Computed values

At the transition-state theory on r²SCAN+rVV10 level, the reaction Hf(NMe2)4 → Hf(NMe2)3* + NMe2* (Hf(NMe2)4 = tetrakis(dimethylamido)hafnium) at a full inhibitor layer of butylphosphonic acid (bound by BuPO3H2 → PC4H10O3* + ½ H2; 5.9 per nm²) on bare Mo(110) (1.54 nm² cell, gas at 10 Pa) (remark: not checked against measurements; a structure isn't fully relaxed; a surface atom is drawn up, over an unknown barrier; an inhibitor lifts off the surface, over an unknown barrier; from a constrained structure, not a true saddle; includes a rearrangement of the surface; its electronic state is in doubt; the final products' energy is unknown; the inhibitors move aside, over an unknown barrier; the top may be a constrained point on the way into the layer; with estimated vibrations) shows a lg(r_net / s⁻¹) per site, competing pathways excluded, T = 150 °C of -78.1, a lg(r_net / s⁻¹) per site, competing pathways excluded, T = 250 °C of -64.3 and a lg(r_net / s⁻¹) per site, competing pathways excluded, T = 350 °C of -55.0.

According to harmonic transition-state theory on optB88-vdW//rev-vdW-DF2, F loss from SiFI3* to give SiI3* and F* on Si-terminated C49-TiSi2(021) (a axis shortest, b axis longest) (remark: the same calculation in rev-vdW-DF2 missed its lab check on barriers; the surface itself rearranges; an adsorbate has partly split; the path may rise further; only an estimate, as no saddle converged) has a log10 k_b (s⁻¹ per site, unit coverages) at 300 °C of 4.8.

According to r²SCAN+rVV10 + harmonic transition-state theory on rescaled rev-vdW-DF2 geometries and vibrations, upward diffusion of subsurface hydrogen at the Ni/Si-terminated (010) facet of NiSi (axes b < a < c, 1.7 H atoms/nm², from its most stable site 2.15 to 4.3 Å deep to that up to 2.15 Å deep, no tunneling) (remark: not checked against measurements) has a log₁₀(k/s⁻¹) at 200 °C of 11.0, a log₁₀(k/s⁻¹) at 300 °C of 11.4 and a log₁₀(k/s⁻¹) at 400 °C of 11.7.

According to r²SCAN+rVV10//rev-vdW-DF2, *CH2CHCH2 → *CH2CCH2 + *H over Cu(111) (remark: the same calculation in rev-vdW-DF2 missed its lab check) has a forward activation barrier from the adsorbed reactant of 1.52 eV.

According to LAK on r²SCAN geometries, 4H-SiC (P63mc) with Te on 2.08% of the C sites (1.0×10²¹ cm⁻³) (periodic array of neutral dopants, site beside 4 Si (hexagonal), at the undoped r2SCAN lattice, site symmetry m, no spin-orbit coupling) (remark: not checked against measurements; another form is close in energy, and other methods may prefer it; the conduction band edge is ill-defined) has a shift on doping of the fourth-lowest level into which the conduction band edge splits of 0.129 eV and a spectral weight of the fourth-lowest level into which the conduction band edge splits of 13 %.

At the r²SCAN+rVV10//rev-vdW-DF2 level, the reaction Ru(cod)(CO)3* + O* → Ru(cod)(CO)2* + CO2* on Ru(0001) (cod: 1,5-cyclooctadiene) (remark: this method puts whole depositions too far uphill; a ligand is bound by another atom than usual) shows a surface reaction energy ΔE, each adsorbate in its own cell of 1.04 eV.

At the r²SCAN+rVV10 level, one Ir atom on free-standing graphene with a divacancy whose 4 rim atoms each carry one H (where it lands) (remark: the spin state depends on the k-mesh) shows a m_Hirshfeld(Ir) of 0.00 μB and a net magnetic moment (spin) of 0 μB.

At the r²SCAN with semicore states level, a Zn atom (bonded to 5 O at 1.99 to 2.21 Å) in amorphous indium-zinc oxide (1:2 In:Zn) (defect-free, quenched sample 2) (remark: such values missed their lab check; a learned potential made the glass) shows a ⁶⁷Zn quadrupolar coupling constant C_Q of 12.3 MHz.

At the HSE06 on r²SCAN geometries level, an O atom (bonded to 1 In, 1 Ga and 1 Zn; 3.20 Å from the defect) at an O vacancy holding one H (charge +1; as H on metal; the missing O was bonded to 1 In, 1 Ga and 1 Zn; nearest metals Zn at 1.9 Å, In at 2.1 Å, Ga at 2.7 Å, Zn at 3.4 Å and Zn at 3.4 Å) in underdense amorphous InGaZnO4 of density 5.53 g/cm³ (remark: such values missed their lab check; a learned potential made the glass; includes a lasting rearrangement of the glass) shows a nuclear quadrupole coupling constant C_Q of ¹⁷O of 5.76 MHz.

According to r²SCAN ΔSCF on r²SCAN+rVV10 geometries, a Mo atom (in C4H13MoN2; bonded to H and 2 N, and to O of the surface) of the adsorbed product of the step O-Mo(NMe2)3* → O-MoH(NMe2)2* + MeN=CH2 (earlier: Mo(NMe2)4 binds at O-H and loses NMe2 as HNMe2) on OH-terminated α-cristobalite SiO2(101) bearing 4.9 single Si–OH groups per square nanometer (coverage 0.61 per nm²) (remark: its lab check passed, but had no case like this; not fully relaxed in its magnetic state; its calibration, in a metal, may not carry over; the product may have lower forms; less sure for a transition metal in a compound) has a Mo 3d5/2 binding energy (referenced to the vacuum level of the adsorbate-free surface, calibrated to one measured line) of 234.99 eV.

At the r²SCAN+rVV10 level, Sm-substituted Pbca HfO2 (antipolar orthorhombic), Sm/(all cations) = 18.8%, compensating O vacancy site fraction = 4.69% (stress-free, one quasi-random Hf26Sm6O61 cell) (remark: a more distorted form of the stress-free antipolar phase is lower) shows a Sm effective coordination number of 6.9, an average bond length of Sm of 2.360 Å, a Hf effective coordination number of 6.5, an average bond length of Hf of 2.126 Å, an O effective coordination number of 3.3 and an average bond length of O of 2.148 Å.

According to LAK on r²SCAN geometries, an O atom (neighbours Zn at 2.03 Å (which has 3 O), In at 2.11 Å (4 O), In at 2.19 Å (6 O), In at 2.25 Å (6 O); 2.56 Å from the defect) at interstitial H (charge -1; as H on metal; nearest metals Zn at 1.7 Å, In at 2.0 Å, Zn at 2.5 Å, Ga at 3.1 Å and Zn at 3.1 Å) in amorphous mixed oxide of indium, gallium and zinc in the atomic proportions 1:1:2 (remark: such values missed their lab check; a learned potential made the glass; usually not the lowest form at this charge) has a nuclear quadrupole coupling constant C_Q of ¹⁷O of 1.64 MHz and a quadrupole asymmetry parameter η of 0.40.

At the PBEsol level, Hf0.5Zr0.5O2:Sr (Pca2₁, 6.25% cation-site substitution, 3.12% of O sites vacant for charge balance) ((111) film at -2% biaxial strain, one quasi-random Hf15Zr15Sr2O62 cell, single domain, axis 1 the long one and 3 along the polarization as counted from fluorite) (remark: not checked against measurements) shows a piezoelectric coefficient e33 of -1.46 C/m², a piezoelectric coefficient e31 of -0.31 C/m², a piezoelectric coefficient e32 of -1.77 C/m², a piezoelectric coefficient e15 of 0.07 C/m² and a piezoelectric coefficient e24 of 0.69 C/m².

According to r²SCAN on HSE06 geometries, a substitutional carbon impurity at the oxygen site in m-ZrO2 (charge +3, spin 1/2, on the O site with 3 Zr at a mean 2.09 Å, about C1 symmetry, nucleus: Zr with 7 O at 2.09 to 2.23 Å, 2.92 Å from the atom with the most spin) (remark: the isotropic part is numerically unsure by about 3 MHz; the isotropic part lacks core polarization; in a test radical the isotropic part was over 25% off the all-electron value) has an a_iso(⁹¹Zr) of -7.06 MHz.

According to r²SCAN+rVV10, a Si atom (bonded to O and 3 C) of intact adsorbed SiMe3(OMe) on clean Ir(111) (coverage 0.98 per nm²) has a bonded Si–O distance of 1.70 Å, a length of the shortest silicon–carbon bond of 1.86 Å, a distance from Si to its farthest bonded C neighbor of 1.87 Å and a height above the topmost non-hydrogen atom of the adsorbate-free surface of 3.6 Å.

At the r²SCAN+rVV10 level, N2H4 adsorbed on fluorinated monoclinic HfO2(001), with 7.6 bridging F per nm² (coverage 0.95 per nm², intact) (remark: one of several forms of this termination; the surface is metastable, as it has a lower form) shows a net Bader charge of the adsorbate of 0.16 e and a vacuum level shift ΔE_vac due to adsorption of -1.21 eV.

At the r²SCAN level, Ru on C's site in C [Fd-3m] (net spin 0 μB at charge 0 and 1 μB at charge -1) (remark: one charge would lose its carrier to a band) shows a configuration-coordinate difference ΔQ between the q = 0 and q = -1 equilibrium geometries of 1.45 amu^½ Å and a max. atomic displacement, 0/-1 of 0.14 Å.

At the RPBE//rev-vdW-DF2 level, the reaction Sc(acac)* + H* → Sc* + Hacac* on Al/Sc-terminated Al3Sc(111) (Hacac: acetylacetone (enol), acac: acetylacetonate) (remark: the saddle is only one stage's, and another may be higher; the barrier may be too low, as DFT didn't follow the whole path; DFT didn't follow the whole path) shows an E_act vs. separately adsorbed reactants of 3.66 eV.

At the r²SCAN+rVV10 level, an Al atom (in C2H6Al; bonded to 2 C, and to Cl of the surface) of reacted AlMe3 (split into C2H6AlCl (with Cl from the slab, with no bond to the surface) and CH3 (on Si)) on 2×1-reconstructed Si(100) slab with both atoms of every dimer singly Cl-terminated (coverage 0.85 per nm²) (remark: other products may be lower) shows a bonded Al–C distance of 1.94 Å, a d(Al–Cl_surf) of 2.12 Å and a height above the topmost non-hydrogen atom of the adsorbate-free surface of 2.8 Å.

According to transition-state theory on optB88-vdW//r²SCAN+rVV10, the reaction W(CO)6 → W(CO)5* + CO* at a full inhibitor layer of butanethiol (bound by BuSH → C4H9S* + ½ H2; 5.6 per nm²), less one molecule per cell, on bare TiN(100) slab (1.78 nm² cell, gas at 10 Pa) (remark: not checked against measurements; a structure isn't fully relaxed; an unconfirmed saddle; the reference layer relaxed to a lower form; with estimated vibrations) has an E_a(from adsorbed state, 250 °C) in the Arrhenius rate law of 2.84 eV, a base-10 logarithm of the unimolecular rate constant from the adsorbed state in s⁻¹ at 250 °C of -16.6 and a lg(r_f / s⁻¹) per site, reverse reaction excluded, T = 250 °C of -24.0.

According to PBEsol ΔSCF on r²SCAN+rVV10 geometries, a surface O atom (bonded to H and 3 Al; 0.1 Å below the adsorbate-free surface's top heavy atom) beside reacted HF (split into F (on Al) and H (on O)) on bare alpha-Al2O3 (0001) (coverage 0.73 per nm²) (remark: its lab check passed, but had no case like this; other products may be lower) has an O 1s binding energy (referenced to the vacuum level of the adsorbate-free surface, calibrated to one measured line) of 538.00 eV and an oxygen 1s core-electron binding energy shift (ΔCEBE) from the same level in the substrate of 2.53 eV.

According to LAK, Cl_O in the TiN(001)/m-HfO2(010)/TiN(001) stack with 7.5 excess O per nm² (9.6 Å from the electrode's outer plane at interface 1, in the monoclinic HfO2, at a site bonded to 3 Hf, 9.4×10¹³ per cm²) (remark: one site in one model; not checked against measurements) has a formation energy with E_F at the electrode Fermi level, relative to Cl2 and O2 molecules of 4.97 eV.

At the rev-vdW-DF2//r²SCAN+rVV10 level, F2 adsorbed on hydroxylated hexagonal La2O3(0001) with 10.0 OH per nm² (coverage 0.83 per nm², reacted: split into 2 × F (on La), 1 F-F bond opened) (remark: not checked against measurements; one of several forms of this termination; the surface is metastable, as it has a lower form) shows a reactive adsorption energy relative to the gas-phase molecule (negative = exothermic) of -5.63 eV.

According to binary-encounter-Bethe (BEB) theory on Hartree-Fock orbitals with an ωB97M-V threshold, gaseous MoOBr (name: bromooxomolybdenum) (remark: not checked against measurements; Hartree-Fock's electronic state may differ from DFT's) has a maximum total ionisation cross section by electron impact of 9.54 Å² and a position of the maximum in the electron ionisation cross-section of 72 eV.